rhombohedral W₂Sr₃O₉ in R-3m | PET-MAD-S 1.6+D3(BJ) (machine-learned potential) | G_VRH 68.98 GPa | VRH Young's modulus 175.5 GPa | elastic stiffness c11 248.5 GPa | elastic stiffness c12 83.33 GPa | elastic stiffness c13 71.69 GPa | elastic stiffness c33 211.2 GPa
tetragonal RhSrSi₃ in I4mm | PET-OMAD-S (machine-learned potential) | G_VRH 42.42 GPa | VRH Young's modulus 111.1 GPa | elastic stiffness c11 127.8 GPa | elastic stiffness c12 79.11 GPa | elastic stiffness c13 74.29 GPa | elastic stiffness c33 167.1 GPa
tetragonal PbAg₂SrS₄ in I-42m | PET-OMat-S (machine-learned potential) | G_VRH 11.88 GPa | VRH Young's modulus 32.74 GPa | Poisson's ratio (Voigt–Reuss–Hill average) 0.377
tetragonal RuYLa₂Ca in P4/mmm | MACE-MPA-0 (machine-learned potential) | G_VRH 19.28 GPa | VRH Young's modulus 50.79 GPa | elastic stiffness c11 79.22 GPa | elastic stiffness c12 30.45 GPa | elastic stiffness c13 29.13 GPa | elastic stiffness c33 81.18 GPa
Sr4MgAg in P4/mmm | MACE-MPA-0 (machine-learned potential) | G_VRH 10.26 GPa | VRH Young's modulus 25.77 GPa | elastic stiffness c11 34.24 GPa | elastic stiffness c12 6.38 GPa | elastic stiffness c13 12.59 GPa | elastic stiffness c33 26.54 GPa
tetragonal Ca₂KCsP₂ in P4mm | PET-OMAD-S+D3(BJ) (machine-learned potential) | G_VRH 10.16 GPa | VRH Young's modulus 27.07 GPa | elastic stiffness c11 47.47 GPa | elastic stiffness c12 11.17 GPa | elastic stiffness c13 20.23 GPa | elastic stiffness c33 43.24 GPa
hexagonal ordered InTe₀.₅Se₀.₅ in P-6m2 | optPBE-vdW | G_VRH 10.73 GPa | VRH Young's modulus 27.29 GPa | elastic stiffness c11 49.49 GPa | elastic stiffness c12 16.95 GPa | elastic stiffness c13 8.97 GPa | elastic stiffness c33 24.51 GPa
rhombohedral Mg₂Cd₃S₄Te in R3m | PET-OMat-S+D3(BJ) (machine-learned potential) | G_VRH 15.44 GPa | VRH Young's modulus 42.21 GPa | elastic stiffness c11 78.28 GPa | elastic stiffness c12 41.47 GPa | elastic stiffness c13 37.57 GPa | elastic stiffness c33 84.99 GPa
tetragonal Ga₂CuLaMg in I-4m2 | MACE-MPA-0 (machine-learned potential) | G_VRH 30.74 GPa | VRH Young's modulus 78.71 GPa | elastic stiffness c11 91.29 GPa | elastic stiffness c12 41.46 GPa | elastic stiffness c13 48.07 GPa | elastic stiffness c33 79.99 GPa
tetragonal Pd₆ZrSb in P4/mmm | PET-OMAD-S (machine-learned potential) | G_VRH 66.31 GPa | VRH Young's modulus 174.8 GPa | elastic stiffness c11 262.6 GPa | elastic stiffness c12 94.91 GPa | elastic stiffness c13 122.5 GPa | elastic stiffness c33 239.2 GPa
trigonal Al₃BN₃Sb in P3m1 | MACE-MPA-0 (machine-learned potential) (remark: doubtful: the cell is unstable against strain in DFT) | G_VRH 27.28 GPa | VRH Young's modulus 76.26 GPa | elastic stiffness c11 277.2 GPa | elastic stiffness c12 152.5 GPa | elastic stiffness c13 47.13 GPa | elastic stiffness c33 159.8 GPa
tetragonal Sn₂Hf₂O in P4/mmm | MACE-MPA-0 (machine-learned potential) | G_VRH 34.53 GPa | VRH Young's modulus 92.97 GPa | elastic stiffness c11 113.9 GPa | elastic stiffness c12 70.44 GPa | elastic stiffness c13 84.24 GPa | elastic stiffness c33 280.1 GPa
Hg2SSe in P3m1 | DFT-PBEsol | G_VRH 14.59 GPa | VRH Young's modulus 40.21 GPa | energy relative to the I-42d phase 9.17 meV/atom | Poisson's ratio (Voigt–Reuss–Hill average) 0.378 | speed of sound (longitudinal, polycrystalline) 3.075 km/s | speed of sound (shear waves, polycrystal) 1.363 km/s
orthorhombic Zn₂Cd₂STeSe₂ in Amm2 | DFT-PBEsol | G_VRH 20.41 GPa | VRH Young's modulus 54.58 GPa | highest Γ-point phonon frequency of the simulation cell 273.1 1/cm | alloy formation enthalpy from the Amm2 parent compounds Cd₂Zn₂STe₃ and Cd₂Zn₂SSe₃ 13.47 meV/atom | Poisson's ratio (Voigt–Reuss–Hill average) 0.337 | speed of sound (longitudinal, polycrystalline) 3.901 km/s
IrCuAl4 in C2/m | MACE-MPA-0 (machine-learned potential) | G_VRH 54.46 GPa | VRH Young's modulus 145.8 GPa | Poisson's ratio (Voigt–Reuss–Hill average) 0.339 | speed of sound (longitudinal, polycrystalline) 5.617 km/s | speed of sound (shear waves, polycrystal) 2.773 km/s | θ_D from the mean sound velocity 382.6 K
tetragonal Cu₄Mg₄AsP₃ in I4mm | DFT-PBEsol | G_VRH 43.55 GPa | VRH Young's modulus 113.4 GPa | highest Γ-point phonon frequency of the simulation cell 325.0 1/cm | alloy formation enthalpy from the P4/nmm parent compounds MgCuAs and MgCuP 4.034 meV/atom | Poisson's ratio (Voigt–Reuss–Hill average) 0.302 | speed of sound (longitudinal, polycrystalline) 5.686 km/s